DFT results

Formula & Case & Method & Result \\
\hline
isolated system of one neutral phosphorus atom and one neutral gold atom & lowest electronic state found & scalar-relativistic r²SCAN & E$_{HOMO}$ at R = 0.6 Å -7.39 eV; E$_{HOMO}$ at R = 0.7 Å -7.56 eV; E$_{HOMO}$ at R = 0.8 Å -6.34 eV; E$_{HOMO}$ at R = 0.9 Å -5.55 eV; E$_{HOMO}$ at R = 1 Å -5.25 eV; E$_{HOMO}$ at R = 1.1 Å -5.86 eV \\
isolated system of one neutral indium atom and one neutral hafnium atom & lowest electronic state found & scalar-relativistic r²SCAN & E$_{HOMO}$ at R = 2.6 Å -3.85 eV \\
an isolated pair of neutral Ge and Kr atoms & lowest electronic state found & scalar-relativistic r²SCAN & E$_{HOMO}$ at R = 2 Å -3.90 eV; E$_{HOMO}$ at R = 2.2 Å -4.04 eV; E$_{HOMO}$ at R = 2.4 Å -4.16 eV; E$_{HOMO}$ at R = 2.6 Å -4.28 eV; E$_{HOMO}$ at R = 2.8 Å -4.38 eV \\
an isolated pair of neutral I and Au atoms & lowest electronic state found & scalar-relativistic r²SCAN & E$_{HOMO}$ at R = 0.4 Å -4.24 eV; E$_{HOMO}$ at R = 0.45 Å -3.40 eV; E$_{HOMO}$ at R = 0.5 Å -3.19 eV; E$_{HOMO}$ at R = 0.6 Å -4.04 eV; E$_{HOMO}$ at R = 0.7 Å -3.10 eV; E$_{HOMO}$ at R = 0.8 Å -1.73 eV \\